DFT results

Calculations on a neutral Cu vacancy (6-fold site) in Mn3Cu3Se8 (R-3m) (28-atom cell, from the pure elements) with PBEsol yield a defect formation energy of 0.98 eV.
Calculations on a neutral Hg vacancy (site 3 of 7) in CdHg7S4Se4 (Pm) (32-atom cell, from the pure elements) with LDA (remark: doubtful: it includes the strain energy of another functional's geometry) yield a defect formation energy of 2.50 eV.